DFT results

hybrid DFT (HSE06) predicts that interstitial O near the interface of SiO2 with the polar 4H-SiC faces, (0001) and (000-1) (0.3 Å into the 4H-SiC from interface 1, the Si face, (0001), of 4H-SiC against SiO2, bonded to 1 C + 1 Si at charge 0, bonded to 2 Si at charge -2) (remark: one site in one model; its rebonding leaves an atom further out short of a bond; this method missed its lab check) has a Fermi contact term of the C-13 hyperfine interaction on the highest-spin-density atom, charge state -1 of 98.7 MHz.